Calculated properties

crystal & symmetry & case & method & remark & result \\
\hline
PdW15 & R-3m, no. 166 & distant pair & r2SCAN meta-GGA & doubtful & interaction energy of the pair (negative for attraction) -0.077 eV \\
Zr6CN & P-31c, no. 163 & - & r2SCAN meta-GGA & - & lattice constant a 5.716 Å; lattice constant c 10.59 Å \\
SrAuO2 & C2/m & neutral O vacancy (5-fold site), 24-atom cell, from the pure elements & HSE06 hybrid DFT & doubtful: it includes the strain energy of another functional's geometry & defect formation energy 2.23 eV \\
Rb2CrH5 & P4/mmm, no. 123 & Cd at the Cr position (CdCr), 1/4 substitution & DFT-LDA & not the ground state & substitution energy 0.64 eV \\
W2ReO9 & Cmmm, no. 65 & neutral Re-on-W antisite defect (ReW), relative to the pure elements, supercell of 24 atoms & r2SCAN meta-GGA & doubtful: two programs disagree under PBEsol & defect formation energy 2.75 eV \\
Nb2CSb & R-3m, no. 166 & neutral Nb vacancy (VNb), relative to the pure elements, supercell of 28 atoms & PET-OMAD-S (machine-learned potential) & - & defect formation energy 2.72 eV \\
Nb2Sn3S6Se4 & Cm, no. 8 & - & MS2 & doubtful: it includes the strain energy of another functional's geometry & energy of formation -0.60 eV per atom \\
Cs2TcBr6 & - & (110) slab, thickness t ≈ 11 Å (ordered-cell indices), I substitution at the outermost Br sites & r2SCAN meta-GGA & - & work function 5.41 eV \\